Computed values

At the PBEsol+DMFT level, V5Te4 [I4/m, #87] shows a largest lasting moment of a d shell in the paramagnet of 2.213 μB and a largest instantaneous moment of a d shell of 2.740 μB. At the r²SCAN level, A-type Y2O3 [P-3m1] (-3% uniaxial strain along [11-20], other dimensions held) shows a hole mass (harmonic mean over directions) of 0.923 m_e, an energy relative to the unstrained cell of 11.04 meV/atom and a uniaxial stress, positive in tension of -8.546 GPa. At the r²SCAN level, Ni3AuSn2 [P63/mmc, #194] shows a volume of 17 Å³/atom. At the optPBE-vdW level, CuMn2NbO6 [R3, #146] shows a net magnetic moment of 0.2 μB/atom.